Calculations on Fm-3m TiN(100) on I-42d CuAlTe2(001) with r2SCAN+rVV10 (remark: this method failed a lab check: work of separation) yield an interfacial work of separation of 0.481 J/m2.
Calculations on cubic HfW<sub>2</sub>(110)/half-Heusler ZrCoBi(110) with r2SCAN+rVV10 (remark: this method failed a lab check: work of separation) yield an interfacial work of separation of 3.61 J/m2.
Calculations on Fm-3m MgO(100) on Pm-3m Na3OCl(100) with r2SCAN+rVV10 yield an interfacial work of separation of 0.501 J/m2, a minimum interfacial distance of 2.14 angstrom and a dipole potential step across the interface of 0.665 eV.
With r2SCAN+rVV10, we obtain for Fm-3m Pt(100) on P63/mmc PdTe(10-10) an interfacial work of separation of 2.70 J/m2, a minimum interfacial distance of 2.53 angstrom and a ΔΦ (Pt relative to PdTe) of 0.848 eV.
Calculations on SiC(110) [F-43m]/orthorhombic Te<sub>2</sub>SO<sub>7</sub>(010) with r2SCAN+rVV10 yield an interfacial work of separation of 0.368 J/m2, a minimum interfacial distance of 1.73 angstrom and a dipole potential step across the interface of -0.0231 eV.
With r2SCAN+rVV10, we obtain for cubic NaCl(100)/orthorhombic Ba<sub>2</sub>PdF<sub>6</sub>(100) an interfacial work of separation of 0.636 J/m2, a minimum interfacial distance of 2.16 angstrom and a dipole potential step across the interface of -0.245 eV.
Calculations on monoclinic ZrS<sub>3</sub>(001)/α-Li<sub>3</sub>N(10-10) with r2SCAN+rVV10 yield an interfacial work of separation of 0.524 J/m2, a minimum interfacial distance of 2.49 angstrom and a dipole potential step across the interface of 2.07 eV.
Calculations on rock-salt MgO(100)/tetragonal Ga<sub>2</sub>Te<sub>5</sub>(121) with r2SCAN+rVV10 yield an interfacial work of separation of 0.485 J/m2, a minimum interfacial distance of 1.95 angstrom and a dipole potential step across the interface of -1.51 eV.
Calculations on TiO<sub>2</sub>(101) [P4<sub>2</sub>/mnm]/rhombohedral MgB<sub>9</sub>N(0001) with r2SCAN+rVV10 yield an interfacial work of separation of 1.83 J/m2, a minimum interfacial distance of 1.41 angstrom and a dipole potential step across the interface of 0.313 eV.
With r2SCAN+rVV10, we obtain for Im-3m Cs(100) on Pm-3m SrTiO3(100) (remark: this method failed a lab check: work of separation) an interfacial work of separation of 0.679 J/m2.
With r2SCAN+rVV10, we obtain for cubic Fe(110)/cubic BAs(110) (remark: this method failed a lab check: work of separation) an interfacial work of separation of 2.82 J/m2.
Calculations on trigonal MgBr<sub>2</sub>(0001)/trigonal Pd<sub>3</sub>P<sub>2</sub>S<sub>8</sub>(0001) with r2SCAN+rVV10 yield an interfacial work of separation of 0.0857 J/m2, a minimum interfacial distance of 3.75 angstrom and a dipole potential step across the interface of 0.0416 eV.
With r2SCAN+rVV10, we obtain for an orthorhombic Sb2Se3(100)/cubic Cs2PtCl6(110) junction an interfacial work of separation of 0.156 J/m2, a minimum interfacial distance of 3.16 angstrom and a dipole potential step across the interface of -0.118 eV.
Calculations on F-43m BeTe(110) on I-42d CuInS2(110) with r2SCAN+rVV10 yield an interfacial work of separation of 1.33 J/m2, a minimum interfacial distance of 2.07 angstrom and a dipole potential step across the interface of -0.0120 eV.
Calculations on orthorhombic OsP<sub>2</sub>(101)/orthorhombic RuP<sub>2</sub>(101) with r2SCAN+rVV10 yield an interfacial work of separation of 4.00 J/m2, a minimum interfacial distance of 2.37 angstrom and a dipole potential step across the interface of -0.00576 eV.
With r2SCAN+rVV10, we obtain for perovskite YScO<sub>3</sub>(100)/rhombohedral LaAlO<sub>3</sub>(10-14) an interfacial work of separation of 3.26 J/m2, a minimum interfacial distance of 1.93 angstrom and a dipole potential step across the interface of -0.369 eV.